DFT results

Q: What does optB88-vdW//rev-vdW-DF2 give for an adlayer of atomic Si on Si-terminated MnP-type RhSi(011) (axes b < a < c) (1.58 nm² cell) (remark: not checked against measurements; lies above a mixture of thinner and denser layers in rev-vdW-DF2)?
A: The E_form per adsorbate (mean, 5.1 nm⁻², reference states SiH₄(g), H₂(g)) is -0.24 eV.

Task: estimate the RPBE//rev-vdW-DF2 result for an adlayer of IrCp on Si-terminated IrSi(011) (axes b < a < c) (1.57 nm² cell) (remark: not checked against measurements).
Answer: average formation energy per adsorbate at a coverage of 4.4 nm⁻², relative to bulk Ir and gas-phase CH₄ and H₂ 7.25 eV

Q: What does RPBE//rev-vdW-DF2 give for Al(CH₃)/Ir(211) (1.09 nm² cell) (remark: not checked against measurements)?
A: The average formation energy per adsorbate at a coverage of 0.9 nm⁻², relative to bulk Al and gas-phase CH₄ and H₂ is -1.80 eV, the average formation energy per adsorbate at a coverage of 2.7 nm⁻², relative to bulk Al and gas-phase CH₄ and H₂ is -1.80 eV, the average formation energy per adsorbate at a coverage of 3.7 nm⁻², relative to bulk Al and gas-phase CH₄ and H₂ is -1.68 eV, the average formation energy per adsorbate at a coverage of 5.5 nm⁻², relative to bulk Al and gas-phase CH₄ and H₂ is -1.41 eV, the average formation energy per adsorbate at a coverage of 6.4 nm⁻², relative to bulk Al and gas-phase CH₄ and H₂ is -1.32 eV and the average formation energy per adsorbate at a coverage of 8.2 nm⁻², relative to bulk Al and gas-phase CH₄ and H₂ is -1.14 eV.

Task: estimate the r2SCAN+rVV10//rev-vdW-DF2 result for an adlayer of CH3O on Ni/Si-terminated NiSi(010) (axes b < a < c) (1.16 nm² cell) (remark: not checked against measurements; the surface itself rearranges; at best metastable in rev-vdW-DF2; may be far too high, as forms that rebuild the surface were set aside).
Answer: coverage-dependent average formation energy per adsorbate, θ = 11.3 nm⁻², relative to CH₄, H₂O and H₂ in the gas phase 0.53 eV and coverage-dependent average formation energy per adsorbate, θ = 12.1 nm⁻², relative to CH₄, H₂O and H₂ in the gas phase 0.83 eV

Task: estimate the RPBE//rev-vdW-DF2 result for SiCl/Ni(111) (0.85 nm² cell) (remark: not checked against measurements; a forced packing, past saturation; lies above a mixture of thinner and denser layers in rev-vdW-DF2).
Answer: coverage-dependent average formation energy per adsorbate, θ = 11.8 nm⁻², relative to SiH₄, HCl and H₂ in the gas phase -0.43 eV

Q: What does optB88-vdW//rev-vdW-DF2 give for an adlayer of CH3CH(CH2)CH3 on Al/Rh-terminated RhAl(110) (1.01 nm² cell) (remark: not checked against measurements; lies above a mixture of thinner and denser layers in rev-vdW-DF2)?
A: The E_form per adsorbate (mean, 2.0 nm⁻², reference states CH₄(g), H₂(g)) is 2.24 eV.

Q: What does optB88-vdW//rev-vdW-DF2 give for NH₂ overlayer on CoSi(100) with both Co and Si exposed (1.17 nm² cell) (remark: not checked against measurements; the surface itself rearranges; at best metastable in rev-vdW-DF2; a forced packing, past saturation)?
A: The E_form per adsorbate (mean, 16.2 nm⁻², reference states NH₃(g), H₂(g)) is 0.37 eV.

Task: estimate the r2SCAN+rVV10//rev-vdW-DF2 result for an adlayer of CN on Ni-terminated δ-Ni2Si(100) (axes b < a < c) (1.05 nm² cell) (remark: not checked against measurements; the surface itself rearranges; at best metastable in rev-vdW-DF2; may be far too high, as forms that rebuild the surface were set aside).
Answer: coverage-dependent average formation energy per adsorbate, θ = 11.5 nm⁻², relative to CH₄, NH₃ and H₂ in the gas phase 3.45 eV

Q: What does optB88-vdW//rev-vdW-DF2 give for NH/Ru(101̄1) (0.93 nm² cell)?
A: The E_form per adsorbate (mean, 1.1 nm⁻², reference states NH₃(g), H₂(g)) is -0.95 eV, the E_form per adsorbate (mean, 4.3 nm⁻², reference states NH₃(g), H₂(g)) is -0.86 eV, the E_form per adsorbate (mean, 7.6 nm⁻², reference states NH₃(g), H₂(g)) is -0.72 eV, the E_form per adsorbate (mean, 9.7 nm⁻², reference states NH₃(g), H₂(g)) is -0.56 eV, the E_form per adsorbate (mean, 10.8 nm⁻², reference states NH₃(g), H₂(g)) is -0.45 eV and the E_form per adsorbate (mean, 11.9 nm⁻², reference states NH₃(g), H₂(g)) is -0.27 eV.

Q: What does RPBE//rev-vdW-DF2 give for an adsorbed CH3C5H4 layer on rhodium (111) (1.01 nm² cell) (remark: not checked against measurements)?
A: The E_form per adsorbate (mean, 1.0 nm⁻², reference states CH₄(g), H₂(g)) is 6.36 eV, the E_form per adsorbate (mean, 2.0 nm⁻², reference states CH₄(g), H₂(g)) is 6.56 eV and the E_form per adsorbate (mean, 3.0 nm⁻², reference states CH₄(g), H₂(g)) is 7.09 eV.

Q: What does r2SCAN+rVV10//rev-vdW-DF2 give for an adlayer of Cp on Al-terminated γ-TiAl(110) (1.37 nm² cell) (remark: not checked against measurements; the surface itself rearranges; the slab's lower magnetic state isn't used)?
A: The E_form per adsorbate (mean, 5.1 nm⁻², reference states CH₄(g), H₂(g)) is 6.71 eV.

Task: estimate the r2SCAN+rVV10//rev-vdW-DF2 result for an adlayer of acac on Sc/Si-terminated ScSi(010) (axes c < a < b) (1.16 nm² cell, acac: acetylacetonate) (remark: not checked against measurements).
Answer: coverage-dependent average formation energy per adsorbate, θ = 0.9 nm⁻², relative to CH₄, H₂O and H₂ in the gas phase 2.74 eV, coverage-dependent average formation energy per adsorbate, θ = 2.6 nm⁻², relative to CH₄, H₂O and H₂ in the gas phase 2.60 eV and coverage-dependent average formation energy per adsorbate, θ = 3.4 nm⁻², relative to CH₄, H₂O and H₂ in the gas phase 2.74 eV

Q: What does r2SCAN+rVV10//rev-vdW-DF2 give for Br adatom layer on Al₃Sc(111) terminated by both Al and Sc atoms (1.16 nm² cell) (remark: not checked against measurements)?
A: The integral formation energy per adsorbate at 6.9 nm⁻², referred to gaseous Br₂ is -2.30 eV, the integral formation energy per adsorbate at 7.7 nm⁻², referred to gaseous Br₂ is -2.24 eV and the integral formation energy per adsorbate at 10.3 nm⁻², referred to gaseous Br₂ is -1.98 eV.

Q: What does r2SCAN+rVV10//rev-vdW-DF2 give for an adlayer of atomic C on Al/Co-terminated CoAl(110) (0.91 nm² cell) (remark: not checked against measurements; the program warned about an electronic state; the slab's lower magnetic state isn't used)?
A: The E_form per adsorbate (mean, 8.8 nm⁻², reference states CH₄(g), H₂(g)) is 2.51 eV.

Q: What does r2SCAN+rVV10//rev-vdW-DF2 give for OH overlayer on CoSi₂(110) with both Co and Si exposed (1.21 nm² cell) (remark: not checked against measurements; the surface itself rearranges)?
A: The E_form per adsorbate (mean, 9.9 nm⁻², reference states H₂O(g), H₂(g)) is -1.10 eV and the E_form per adsorbate (mean, 11.5 nm⁻², reference states H₂O(g), H₂(g)) is -1.05 eV.

Task: estimate the r2SCAN+rVV10//rev-vdW-DF2 result for an adlayer of TiCp on Si-terminated TiSi(210) (axes b < c < a) (0.97 nm² cell) (remark: not checked against measurements; may be too high, as it was run without spin).
Answer: average formation energy per adsorbate at a coverage of 2.1 nm⁻², relative to bulk Ti and gas-phase CH₄ and H₂ 4.77 eV and average formation energy per adsorbate at a coverage of 4.1 nm⁻², relative to bulk Ti and gas-phase CH₄ and H₂ 4.80 eV

Q: What does optB88-vdW//rev-vdW-DF2 give for a layer of adsorbed NH on silicon-terminated TaSi₂ (101̄2) (1.53 nm² cell) (remark: not checked against measurements; the surface itself rearranges; lies above a mixture of thinner and denser layers in rev-vdW-DF2)?
A: The E_form per adsorbate (mean, 7.9 nm⁻², reference states NH₃(g), H₂(g)) is -0.76 eV.

Task: estimate the RPBE//rev-vdW-DF2 result for CH₃O/Mo(321) (1.11 nm² cell) (remark: a forced packing, past saturation).
Answer: coverage-dependent average formation energy per adsorbate, θ = 12.6 nm⁻², relative to CH₄, H₂O and H₂ in the gas phase 1.38 eV

Q: What does r2SCAN+rVV10//rev-vdW-DF2 give for CH overlayer on IrAl(110) with both Al and Ir exposed (1.02 nm² cell) (remark: not checked against measurements; the surface itself rearranges)?
A: The E_form per adsorbate (mean, 7.8 nm⁻², reference states CH₄(g), H₂(g)) is 1.84 eV, the E_form per adsorbate (mean, 9.8 nm⁻², reference states CH₄(g), H₂(g)) is 1.99 eV and the E_form per adsorbate (mean, 10.8 nm⁻², reference states CH₄(g), H₂(g)) is 2.07 eV.

Q: What does optB88-vdW//rev-vdW-DF2 give for an adlayer of NbCp on Si-terminated NbSi2(10-12) (1.53 nm² cell) (remark: not checked against measurements)?
A: The average formation energy per adsorbate at a coverage of 0.7 nm⁻², relative to bulk Nb and gas-phase CH₄ and H₂ is 3.32 eV and the average formation energy per adsorbate at a coverage of 1.3 nm⁻², relative to bulk Nb and gas-phase CH₄ and H₂ is 3.37 eV.

Task: estimate the RPBE//rev-vdW-DF2 result for the (CH₃)₃CN adlayer on the Si-terminated (101̄1) surface of hexagonal MoSi₂ (1.07 nm² cell) (remark: not checked against measurements).
Answer: coverage-dependent average formation energy per adsorbate, θ = 0.9 nm⁻², relative to CH₄, NH₃ and H₂ in the gas phase 3.57 eV, coverage-dependent average formation energy per adsorbate, θ = 1.9 nm⁻², relative to CH₄, NH₃ and H₂ in the gas phase 3.56 eV, coverage-dependent average formation energy per adsorbate, θ = 2.8 nm⁻², relative to CH₄, NH₃ and H₂ in the gas phase 3.87 eV and coverage-dependent average formation energy per adsorbate, θ = 3.7 nm⁻², relative to CH₄, NH₃ and H₂ in the gas phase 4.25 eV

Task: estimate the rev-vdW-DF2 result for atomic N adlayer on Al-terminated θ-CuAl₂(001) (1.46 nm² cell) (remark: not checked against measurements; the surface itself rearranges; lies above a mixture of thinner and denser layers in rev-vdW-DF2).
Answer: integral formation energy per adsorbate at 2.7 nm⁻², referred to gaseous N₂ -1.67 eV, integral formation energy per adsorbate at 5.5 nm⁻², referred to gaseous N₂ -1.70 eV, integral formation energy per adsorbate at 8.2 nm⁻², referred to gaseous N₂ -1.76 eV, integral formation energy per adsorbate at 11.6 nm⁻², referred to gaseous N₂ -1.66 eV, integral formation energy per adsorbate at 12.3 nm⁻², referred to gaseous N₂ -1.57 eV and integral formation energy per adsorbate at 13.0 nm⁻², referred to gaseous N₂ -1.54 eV

Q: What does optB88-vdW//rev-vdW-DF2 give for an adlayer of atomic F on Si-terminated PtSi(011) (axes b < a < c) (1.58 nm² cell) (remark: not checked against measurements; the surface itself rearranges; lies above a mixture of thinner and denser layers in rev-vdW-DF2; may be far too high, as forms that rebuild the surface were set aside)?
A: The integral formation energy per adsorbate at 7.6 nm⁻², referred to gaseous F₂ is -4.15 eV.

Q: What does RPBE//rev-vdW-DF2 give for CH₃C/Pt(111) (1.29 nm² cell) (remark: a forced packing, past saturation)?
A: The E_form per adsorbate (mean, 14.8 nm⁻², reference states CH₄(g), H₂(g)) is 4.89 eV.